First-principles data

DFT (PBEsol) run on β-Si3N4(0001) with 6.0 OH and 6.0 NH per nm², band of the Si-O stretch of OH bonded to Si (mixed with the antisymmetric Si-N stretch of NH bonded to two Si; the lower in wavenumber of 2 such; 6 modes per cell), 1.5 nm² cell (remark: not checked against measurements) finished: infrared intensity (per cell, field normal to the surface) = 0.5 km/mol
r²SCAN+rVV10 run on hydroxylated monoclinic HfO2(-111), with 2.3 terminal OH and 2.3 bridging OH per nm², band of the O-H stretch of hydrogen-bonded OH bonded to two Hf (3 modes per cell) at the reacting site before the step O-H* + TiCl4 → O-TiCl3* + HCl, 1.3 nm² cell (remark: not checked against measurements) finished: infrared intensity (per cell, field normal to the surface) = 110 km/mol